{"compound": "Ba3Sc(CO3)F7", "space_group": "Cmcm", "system": "hydrogen in an interstitial position, at the defect's most favorable μ limit", "method": "r²SCAN with HSE06 band edges", "defect formation energy at mid-gap [eV]": 1.71}
{"compound": "Bi1.3Lu0.7Sn2O7", "space_group": "Fd-3m", "system": "random mixed crystal", "method": "r²SCAN", "remark": "The cell didn't keep the structure that is given, since the atoms of one kind of site moved 0.27 Å together, so its values are those of a distorted form", "avg. interatomic distance for bonded Lu–O pairs [angstrom]": 2.46, "avg. interatomic distance for bonded Bi–O pairs [angstrom]": 2.57}
{"compound": "Si", "system": "substitutional aluminum complexed with chromium in an interstitial position", "method": "r²SCAN", "binding energy of the complex (> 0 is attractive) for Al(Si)^-1 + Cr(i)^+1 → (Al(Si)–Cr(i))^0 [eV]": 0.61}
{"compound": "Zr6ON2", "space_group": "Pnnm", "system": "(112) surface plane, terminated by Zr over Zr and N", "method": "r²SCAN", "electron work function [eV]": 3.4}